DFT results

ωB97X-D3(BJ) gives gaseous InF(NH2)⁻ (singlet, anion of: amidofluoroindium) an In Hirshfeld charge of -0.07 e, a F Hirshfeld charge of -0.51 e and an amido ligand charge (Hirshfeld) of -0.43 e.
DFT (r2SCAN) gives an O atom (bonded to 3 Ga; to 3 Ga and 1 Zn without the defect; 3.66 Å from the defect) at an O vacancy (charge +2; the missing O was bonded to 3 Ga; nearest metals Ga at 1.7 Å, Ga at 1.9 Å, Zn at 3.1 Å, Zn at 3.3 Å and Ga at 3.4 Å) in amorphous In-Ga-Zn-O (In:Ga:Zn = 1:3:2) (remark: such values missed their lab check; a learned potential made the glass; includes a lasting rearrangement of the glass) an oxygen-17 quadrupolar coupling C_Q of 3.80 MHz and a quadrupolar asymmetry parameter ηQ of 0.82.
ωB97M-V//ωB97X-D3(BJ) gives gaseous Ru(OAc) (name: (acetato)ruthenium) an electronic energy of the doublet relative to the quartet of 0.32 eV.
RPBE//r2SCAN+rVV10 predicts that the reaction Ga(dmae)* + F* + Hdmae(g) → Ga(dmae)2* + HF(g) (dmae = 2-dimethylaminoethoxide) at a top Ga atom (originally bonded to 3 F and 2 O) on fluorinated β-Ga2O3(010) with 11.6 F/nm² (in-plane supercell area: 1.37 nm2) (remark: not checked against measurements; a state may be metastable; the surface is metastable, as it has a lower form) has a ΔE_rxn for the ligand-uptake step of 0.82 eV.
DD-RSH-CAM predicts that a Pb_{Ge} center in rutile GeO2 has a dNN(Pb–O) at q = +2 of 1.95 Å, an off-center displacement of Pb (charge state +2) of 0.47 Å, a dNN(Pb–O) at q = 0 of 2.06 Å and an off-center displacement of Pb (charge state 0) of 0.00 Å.
HSE06+rVV10 on r2SCAN+rVV10 geometries predicts that one Pd atom on free-standing graphene with a single C vacancy, at 2% biaxial tension (remark: not checked against measurements; leaving the opening costs more) has a barrier to cross the sheet from its landing position of 2.66 eV.
harmonic transition-state theory on r2SCAN+rVV10//rev-vdW-DF2 gives the reaction Al(CH3)2* + MoO2F2* → Al(CH3)2F* + MoO2F* on Mo(110) (remark: the same calculation in rev-vdW-DF2 missed its lab check on barriers; a pose with a barely broken bond is lower; only an estimate, as no saddle converged) a log10 of the site-normalized backward rate constant in s⁻¹ at unit coverages, 300 °C of 3.0.
RPBE//r2SCAN+rVV10 gives the reaction CBr4(g) → CBr3* + Br* (dissociative adsorption; CBr3 goes to the As atom and Br to the Ga atom) at a threefold atom at the trench's edge and the dimer atom that it bears (bare Ga and bare As) on clean GaAs(001)-(2×4)β2 (2.55 nm² simulation cell) (remark: not checked against measurements) an E_ads before reaction (negative = bound) of 0.07 eV and a reaction energy ΔE, separated reactants → product of -1.19 eV.
DD-PBE0 on r2SCAN geometries predicts that Sn dissolved interstitially in low-k organosilicate glass (SiCOH) with two CH3 groups for every three Si (charge q = +1, EF − E_VBM = Eg/2, mean of the per-cell minimum-energy sites) (remark: not checked against measurements; the glass is a bond-switching model) has a solution energy relative to an isolated Sn atom of -0.88 eV.
DFT (r2SCAN) predicts that the polar Pca2₁ phase of HfO2 with 12.5 cat.% Y and compensating vacancies on 3.12% of O sites (zero pressure, one Hf28Y4O62 SQS) has a lattice parameter a of 5.261 Å, a b lattice parameter of 5.069 Å and a lattice parameter c of 5.123 Å.
DFT (PBEsol) predicts that a Cl_{i} center in 4H-SiC (lowest-energy structure on the migration pathway) (remark: a rival form or path lies close; not checked against measurements) has a minimum eigenvalue of the elastic dipole tensor P(q = -1), electron chemical potential at the VBM (positive for a defect that expands the host) of 16.8 eV, a middle eigenvalue of the elastic dipole tensor, charge state -1, EF at the valence band maximum (positive for lattice expansion) of 18.6 eV and an elastic dipole tensor, max. principal value (q = -1, EF at VBM, > 0 for expansion) of 41.8 eV.
rev-vdW-DF2//r2SCAN+rVV10 gives the reaction O-H* + HfCp(NMe2)3 → O-Hf(C5H5)(NMe2)2* + HNMe2 (first ligand exchange) on hydroxylated monoclinic ZrO2(001), with 7.5 bridging OH per nm² (computational cell spanning 1.07 nm^2) (remark: r2SCAN+rVV10 missed its lab check on barriers; crowded by its periodic images; includes a rearrangement after desorption) an overall energy barrier including desorption (largest rise from any state to a subsequent one) of 0.15 eV.